Calculated properties

r2SCAN predicts that Lu2CSb (P6_3/mmc, #194) has an atomic volume of 20.2 Å^3/atom.

a learned potential (on structures that it relaxed and DFT didn't) gives Na2BeO2 (Ibam, #72) (ion: Na, by: vacancy, directions: 1) a Na vacancy migration barrier along the lowest-energy path (machine-learning potential) of 0.00 eV.

PBE predicts that Th2OsTe (R-3m) has a ρ_calc of 11.07 g/cm^3, an energy relative to competing phases of -147 meV per atom, a cohesive energy (E_coh) of 6.68 eV per atom and a total DOS at the Fermi energy of 0.33 per eV per atom.

HSE06 gives ZnBe2N2 (Amm2, #38) a theoretical band gap of 3.33 eV.

r2SCAN gives La6Al2CN (Fm-3m, #225) an atomic volume of 27.6 Å^3/atom.

r2SCAN predicts that LiSr2GaGe2 (Fmmm, #69) has a ρ_calc of 4.35 g/cm^3, an energy relative to competing phases of 52 meV per atom, a cohesive energy (E_coh) of 3.21 eV per atom and a total DOS at the Fermi energy of 0.38 per eV per atom.

HSE06 predicts that Tl2TiBr6 (P21/c) has a theoretical direct band gap of 2.37 eV.

r2SCAN+U predicts that Cs3CoO4 (Pmma, #51) has a net spin moment of 0.00 μB/atom.

When NaI (Fm-3m) is measured, the density is 3.667 g/cm³ (NaCl type, 293 K, X-ray) and the cohesive energy is 2.62 eV per atom (heat of vaporization). r2SCAN+rVV10 gives rock-salt NaI a ρ_calc of 3.80 g/cm^3, an energy relative to competing phases of -795 meV per atom and a cohesive energy (E_coh) of 2.77 eV per atom.

r2SCAN predicts that La2PtGe6 (Cm, #8) has a formation energy from the elements of -0.63 eV per atom.

r2SCAN+rVV10 predicts that Rb4Cu4Br8Cl3 (P4/mmm, #123) (spin-restricted) has a ρ_calc of 4.42 g/cm^3, a cohesive energy (E_coh) of 3.06 eV per atom and a total DOS at the Fermi energy of 0.276 per eV per atom.

r2SCAN gives COS (R3m, #160) a formation energy from the elements of -0.54 eV per atom.

r2SCAN+rVV10 predicts that Sr2NiO3Cl (P4/nmm, #129) has a ρ_calc of 5.02 g/cm^3, an energy relative to competing phases of 5 meV per atom, a cohesive energy (E_coh) of 5.08 eV per atom and a total DOS at the Fermi energy of 0.17 per eV per atom.

r2SCAN+rVV10 gives Cs3TlV2O6F2 (P-3m1, #164) a net spin moment of 0.00 μB/atom.

G₀W₀@HSE06 gives SrCaPb (F-43m) (start: HSE06) a minimum direct energy gap E_g from HSE06-based G₀W₀ of 1.37 eV and a smallest vertical gap relative to the band gap E_g, both from HSE06-based G₀W₀ of 0.08 eV.

G0W0 with the Bethe-Salpeter equation (from r2SCAN) gives LiBa2B5O10 (P21/m) (remark: estimated for the indirect exciton, with the direct one at 6.87 eV) a theoretical optical energy gap from BSE on top of G0W0 of 6.58 eV.

PBE gives Li6Mn4Sb5 (I-4, #82) an atomic volume of 22.0 Å^3/atom.

r2SCAN+rVV10 predicts that Cs2TaNF4 (P4mm, #99) has a K_0 of 27 GPa.

r2SCAN gives Li2NiBr4 (Cmmm) a net spin moment of 0.00 μB/atom.

rev-vdW-DF2 gives CuGeO3 (Cc, #9) a formation energy from the elements of -1.19 eV per atom.

As measured, SbO2 (cervantite, Pna21) has a density of 6.5 g/cm³. As measured, SbO2 (phase not stated) has a cohesive energy of 4.1853 eV per atom (0 K). r2SCAN predicts that β-SbO2 has a ρ_calc of 6.59 g/cm^3, an energy relative to competing phases of -86 meV per atom and a cohesive energy (E_coh) of 4.20 eV per atom.

r2SCAN+rVV10 gives K2CuF4 (I4/mmm, #139) a net spin moment of 0.14 μB/atom.

r2SCAN predicts that Lu2Co3Si5 (C2/c, #15) has a ρ_calc of 7.87 g/cm^3, an energy relative to competing phases of -24 meV per atom, a cohesive energy (E_coh) of 5.31 eV per atom and a total DOS at the Fermi energy of 0.30 per eV per atom.

r2SCAN gives Ir2TiGa (I4/mmm, #139) a formation energy from the elements of -0.78 eV per atom.

r2SCAN gives PdRhF6 (R-3, #148) a ρ_calc of 5.49 g/cm^3, an energy relative to competing phases of 14 meV per atom and a cohesive energy (E_coh) of 3.48 eV per atom.

r2SCAN predicts that NaFeAlH6 (F-43m, #216) has a formation energy from the elements of 0.01 eV per atom.

r2SCAN+U+rVV10 predicts that Ca2FeO3Br (P4/nmm) has a ρ_calc of 4.07 g/cm^3 and an energy relative to competing phases of -5 meV per atom.

r2SCAN gives Mg2Rh4H11 (I4/mmm) a net spin moment of 0.00 μB/atom.

In the lab, FeMoO4 (β (MnMoO4 type, monoclinic), C2/m) shows a density of 4.368 g/cm³ (X-ray density). r2SCAN+U gives FeMoO4 (Cmcm, #63) a ρ_calc of 4.37 g/cm^3 and an energy relative to competing phases of 23 meV per atom.

PBEsol, harmonic predicts that Y2ScC4S (Imm2, #44) has a lowest Γ-point optical phonon frequency (PBEsol, negative if imaginary) of 94 cm^-1, a highest Γ-point phonon frequency without LO-TO splitting (PBEsol) of 1588 cm^-1, a lowest phonon frequency at cell-doubling q-points (PBEsol, negative if imaginary) of 53 cm^-1, a most negative phonon frequency (PBEsol, 0 if no imaginary modes) of 0 cm^-1, a highest phonon frequency calculated with PBEsol of 1588 cm^-1 and a mean vibrational frequency calculated with the PBEsol functional of 380 cm^-1.

r2SCAN+rVV10 predicts that CsTaSe5 (P2_1, #4) has a formation energy from the elements of -0.74 eV per atom.

PBE gives Ti3Ni7Al5 (R3m, #160) a ρ_calc of 5.73 g/cm^3, an energy relative to competing phases of 38 meV per atom, a cohesive energy (E_coh) of 5.00 eV per atom and a total DOS at the Fermi energy of 0.81 per eV per atom.